First-principles data

According to DFT (PBE), Bi3Ba7O2 (I4/mmm) has a magnetic moment of 0.00 Bohr magnetons per atom. At the r²SCAN+rVV10 level, YLuTe3 (R-3) shows a magnetic moment of 0.00 Bohr magnetons per atom.